Computed values

At the r²SCAN+SOC level, the (010) surface of VRh5 (Cmmm) (5.6 Å film) shows a density of electronic states g(E) within roughly 0.2 eV on either side of the Fermi level of 0.933 states/eV per atom. According to r²SCAN, D022 MoNi₃ has a density of electronic states g(E) within roughly 0.2 eV on either side of the Fermi level of 0.716 states/eV per atom and a Fermi-surface average of vF of 3.218 10⁵ m/s. At the WC level, a (010)-oriented film of PtNi₂ (around 11 Å in thickness) shows a density of electronic states g(E) within roughly 0.2 eV on either side of the Fermi level of 1.492 states/eV per atom, a spin polarisation near the Fermi level of -61.51 % and a largest atomic spin magnetic moment of 0.785 μB. According to LDA, ordered MoP₁.₅As₀.₅ (010) (Cm) (7.9 Å thin film) has a density of electronic states g(E) within roughly 0.2 eV on either side of the Fermi level of 0.768 states/eV per atom. According to MVS, the (110) surface of Ga-III (I4/mmm) (10.0 Å film) (remark: doubtful) has a density of electronic states g(E) within roughly 0.2 eV on either side of the Fermi level of 0.502 states/eV per atom. According to HSEsol, TiNb₇ (I4/mmm) has a density of electronic states g(E) within roughly 0.2 eV on either side of the Fermi level of 1.294 states/eV per atom. According to PBEsol, the (110) surface of PdNiCu (I4mm) (9.4 Å film) has a density of electronic states g(E) within roughly 0.2 eV on either side of the Fermi level of 1.502 states/eV per atom, a spin polarisation near the Fermi level of -67.80 % and a largest atomic spin magnetic moment of 0.688 μB. At the PBEsol level, IrRh₂In₄ (101̄1) (R3̄m) (3.8 Å thin film) shows a density of electronic states g(E) within roughly 0.2 eV on either side of the Fermi level of 0.707 states/eV per atom. According to HSE06, Mg₂Au₃Bi (101) (P4/mmm) (6.3 Å thin film) (remark: doubtful) has a density of electronic states g(E) within roughly 0.2 eV on either side of the Fermi level of 0.336 states/eV per atom. According to HSEsol, a (100)-oriented film of MnCo₄Ni₄ (approximately 11 Å thick, indexed in the unit cell of the ordered structure) has a density of electronic states g(E) within roughly 0.2 eV on either side of the Fermi level of 0.219 states/eV per atom, a spin polarisation near the Fermi level of -2.96 % and a largest atomic spin magnetic moment of 3.833 μB. At the OFR2 level, Ta₂Mo₃ (R3̄m) shows a density of electronic states g(E) within roughly 0.2 eV on either side of the Fermi level of 0.475 states/eV per atom. According to PBEsol, Co₂PtNi₃ (0001) (R3̄m) (6.2 Å thin film) has a density of electronic states g(E) within roughly 0.2 eV on either side of the Fermi level of 1.349 states/eV per atom and a largest atomic spin magnetic moment of 1.924 μB. According to HSE06, PdAu₄In (C2/m) has a density of electronic states g(E) within roughly 0.2 eV on either side of the Fermi level of 0.247 states/eV per atom. According to PBEsol, Ta₂Ru₃IrAl₂ (110) (P4mm) (8.7 Å thin film) has a density of electronic states g(E) within roughly 0.2 eV on either side of the Fermi level of 0.483 states/eV per atom. At the BEEF-vdW level, ZrRuNiIn (110) (F4̄3m) (4.5 Å thin film) shows a density of electronic states g(E) within roughly 0.2 eV on either side of the Fermi level of 0.571 states/eV per atom. At the LDA level, the (100) surface of Y3Fe2B2N3 (I4/mmm) (3.4 Å film) shows a density of electronic states g(E) within roughly 0.2 eV on either side of the Fermi level of 0.490 states/eV per atom and a largest atomic spin magnetic moment of 2.015 μB. According to optB88-vdW, the (100) surface of CaRhGa3 (I4mm) (12.6 Å film) (remark: doubtful: the cell's symmetry or starting geometry may have kept it from a lower structure) has a density of electronic states g(E) within roughly 0.2 eV on either side of the Fermi level of 0.545 states/eV per atom. At the r²SCAN level, AsTe₂ (P3̄m1) shows a density of electronic states g(E) within roughly 0.2 eV on either side of the Fermi level of 0.663 states/eV per atom. According to PBEsol, the (100) surface of CrB-type NbB (Cmcm) (8.2 Å film) has a density of electronic states g(E) within roughly 0.2 eV on either side of the Fermi level of 0.588 states/eV per atom. According to r²SCAN+rVV10, ThNiSi (I4₁md) has a density of electronic states g(E) within roughly 0.2 eV on either side of the Fermi level of 0.773 states/eV per atom. According to HISS, Mn₂FeSn (110) (F4̄3m) (6.3 Å thin film) has a density of electronic states g(E) within roughly 0.2 eV on either side of the Fermi level of 0.327 states/eV per atom, a spin polarisation near the Fermi level of -21.25 % and a largest atomic spin magnetic moment of 4.484 μB. According to PBEsol, RuRh₄Al₅ (110) (P4/mmm) (4.2 Å thin film) has a density of electronic states g(E) within roughly 0.2 eV on either side of the Fermi level of 0.719 states/eV per atom. At the PBEsol level, TaWSi₄ (110) (P4/mmm) (4.6 Å thin film) shows a density of electronic states g(E) within roughly 0.2 eV on either side of the Fermi level of 0.679 states/eV per atom. According to AM05, CaPtSn (101̄0) (P6̄2m) (19.1 Å thin film) has a density of electronic states g(E) within roughly 0.2 eV on either side of the Fermi level of 0.458 states/eV per atom. According to LDA, AgIn₅ (010) (Cmmm) (6.5 Å thin film) has a density of electronic states g(E) within roughly 0.2 eV on either side of the Fermi level of 0.620 states/eV per atom. At the HSE12s level, Pd₂NiGe₄ (112̄0) (R3̄m) (3.9 Å thin film) shows a density of electronic states g(E) within roughly 0.2 eV on either side of the Fermi level of 0.335 states/eV per atom. At the PBEsol level, SrAgCu₂ (112̄0) (R3m) (6.4 Å thin film) shows a density of electronic states g(E) within roughly 0.2 eV on either side of the Fermi level of 0.398 states/eV per atom. At the r²SCAN+SOC level, VRuAg₂ (P4/nmm) shows a density of electronic states g(E) within roughly 0.2 eV on either side of the Fermi level of 0.492 states/eV per atom. According to r²SCAN, the (10-10) surface of La3CrAl3Ge2 (P-62m) (12.4 Å film) has a density of electronic states g(E) within roughly 0.2 eV on either side of the Fermi level of 0.317 states/eV per atom, a spin polarisation near the Fermi level of 1.45 % and a largest atomic spin magnetic moment of 3.585 μB. At the HSE06 level, LaPdAuGe₂ (P4/nmm) shows a density of electronic states g(E) within roughly 0.2 eV on either side of the Fermi level of 0.322 states/eV per atom. At the r²SCAN+rVV10 level, TiNb₂Cu (P4mm) shows a density of electronic states g(E) within roughly 0.2 eV on either side of the Fermi level of 0.892 states/eV per atom and a Fermi-surface average of vF of 3.602 10⁵ m/s. At the r²SCAN+D3(BJ)+SOC level, the (111) surface of Mg6Ga2N (Fm-3m) (5.0 Å film) (remark: doubtful) shows a density of electronic states g(E) within roughly 0.2 eV on either side of the Fermi level of 0.459 states/eV per atom.